According to r2SCAN+rVV10, the reaction Si(nBu)(OH)3 → C4H11O3Si* + H* (by O-H scission, with the H going to the surface's N; Si(nBu)(OH)3 = butyltrihydroxysilane) on bare (100) face of TiN (cell footprint 1.16 nm²) has a dTS(H–N) of the bond formed in the reaction of 1.37 Å, an O–H separation at the saddle point for the bond that breaks of 1.16 Å, a lower bound on the magnitude of the imaginary vibrational frequency at the transition state of 838 cm⁻¹ and a zero-point energy of the transition state less that of the separated reactants of -0.08 eV.
At the r2SCAN+rVV10 level, the reaction Si-H* + SiMe3(NMe2) → Si-SiMe3* + HNMe2 (SiMe3(NMe2) = (dimethylamino)trimethylsilane) on β-Si3N4(0001) with Si-H and NH surface densities of 6.0 and 6.0 nm⁻² (cell footprint 1.50 nm²) shows a dTS(H–N) of the bond formed in the reaction of 1.04 Å, a Si-Si separation at the saddle point (bond formed in the reaction) of 3.20 Å, a Si–H separation at the saddle point for the bond that breaks of 2.52 Å and a lower bound on the magnitude of the imaginary vibrational frequency at the transition state of 45 cm⁻¹.
At the r2SCAN+rVV10 level, the reaction Sn-O-H* + Hf(NMe2)4 → Sn-O-Hf(NMe2)3* + HNMe2 (next cycle's ligand exchange; following O-H* + SnCl4 → O-SnCl3* + HCl and then O-SnCl3* + H2O → O-SnCl2(OH)* + HCl and then O-SnCl2(OH)* + H2O → O-SnCl(OH)2* + HCl and then O-SnCl(OH)2* + H2O → O-Sn(OH)3* + HCl; the grafted Sn is bonded to one O and one OH of the surface) on α-cristobalite SiO2(101) surface with a single-silanol density of 4.9 nm⁻² (cell cross-section 1.63 nm² parallel to the surface) (remark: other bonds change too) shows a d(H–N) at the TS (bond formed) of 1.46 Å, a d(Hf–O) at the TS (bond formed) of 2.34 Å, a R(O-H) in the transition-state geometry, bond broken of 1.12 Å, a R(Hf-N) in the transition-state geometry, bond broken of 2.16 Å and a lower bound on the imaginary vibrational wavenumber of the transition state of 510 cm⁻¹.